Calculated properties

| crystal | case | functional | remark | result |
|---|---|---|---|---|
| GaTeSiAs | two-dimensional structure, two monolayers stacked with a 180° twist, tellurium above silicon | HSE06+D3 | - | theoretical smallest valence-to-conduction band gap at the same k-point 1.502 eV; interlayer binding energy of the bilayer 0.202 J/m^2 |
| SnHgSe2 | sheet, two layers, parallel, Se over a hollow | EV93 | doubtful: the gap is so narrow that the bands may be crossed or inverted | theoretical smallest valence-to-conduction band gap at the same k-point 0.102 eV |
| SnAt2 | two-dimensional structure, parallel bilayer, At-on-Sn stacking | DFT (LDA) | - | theoretical smallest valence-to-conduction band gap at the same k-point 1.442 eV |
| Ag2BrI | two-dimensional structure, two stacked monolayers, same orientation, iodine over hollow sites | HSE06@PBE | - | theoretical smallest valence-to-conduction band gap at the same k-point 2.273 eV |